First-principles data

[r2SCAN+D3(BJ)] Ga₃AlAs₄ (P-4m2, #115) (remark: without LO-TO splitting): highest zone-center phonon = 390 cm⁻¹